{"compound": "S/Mo(110) at a coverage of 4.8 atoms/nm²", "system": "recoil ejection of S from the surface, outermost S atom with 3 S-Mo bonds to the surface, 6.297 eV recoil along the outward surface normal, 0.84 nm² cell, 0 K, single trajectory", "method": "r²SCAN molecular dynamics", "S kinetic energy perpendicular to the surface at 8.9 fs [eV]": 4.97, "S kinetic energy perpendicular to the surface at 19.91 fs [eV]": 2.84, "S kinetic energy perpendicular to the surface at 35.28 fs [eV]": 1.37, "S kinetic energy perpendicular to the surface at 52.91 fs [eV]": 0.76, "S kinetic energy perpendicular to the surface at 82.58 fs [eV]": 0.40}